{"compound": "HfS2Br2", "space_group": "C2/m", "system": "sheet, 1 layer", "method": "rev-vdW-DF2", "enthalpy of formation [eV atom⁻¹]": -1.3}
{"compound": "YCo3Cu2", "space_group": "P6/mmm", "system": "Al substituting for Co, 1 in 18", "method": "PBEsol", "DOS near EF (about ±0.4 eV) [states/eV per atom]": 0.891, "near-EF spin polarization [%]": -47.55, "net spin magnetisation per cell [Bohr magnetons]": 19.36, "highest spin moment of any atom [Bohr magnetons]": 1.356}
{"compound": "AlMnCr", "space_group": "I4mm", "system": "(1 0 0) surface, 4.2 Å film", "method": "PBEsol", "remark": "doubtful: the cell's symmetry or starting geometry may have kept it from a lower structure", "DOS near EF (about ±0.2 eV) [states/eV per atom]": 0.843, "near-EF spin polarization [%]": -19.06, "highest spin moment of any atom [Bohr magnetons]": 2.765}
{"compound": "Mo3Nb2S7Se3", "system": "neutral S vacancy (site 6 of 7) in a sheet, 30-atom cell, from the pure elements", "method": "r²SCAN+D3(BJ)", "E_form [eV]": 3.2}
{"compound": "Cd2MgTe3", "space_group": "Cc", "system": "(0 1 0) surface, 20.6 Å film", "method": "PBEsol", "CBM depth below vacuum [eV]": 3.9}
{"compound": "NiScF5", "space_group": "C2/c", "system": "neutral native F interstitial, 28-atom cell, from the pure elements", "method": "HSE06", "remark": "not the ground state; doubtful: it includes the strain energy of another functional's geometry", "E_form [eV]": 0.6}
{"compound": "Co4Ni", "space_group": "Immm", "system": "(001) surface, 6.1 Å film", "method": "r2SCAN", "vacuum work function [eV]": 4.5}
{"compound": "PtCo4Mn3", "space_group": "P4mm", "system": "neutral Pt vacancy, 32-atom cell, from the pure elements", "method": "PBEsol", "remark": "doubtful", "E_form [eV]": 2.9}